Calculated properties

[DFT (r2SCAN)] O8 Sn3 Ti1 (Immm), neutral vacant O site (Va_O), 4g (0, 0.3, 0), oxygen-rich growth: unrelaxed formation energy E_f = 5.00 eV, change in total magnetization = 0.0 μB
[r2SCAN+rVV10] Ga2SbAs (I-42d), neutral Sb vacancy, Sb-rich: unrelaxed formation energy E_f = 3.99 eV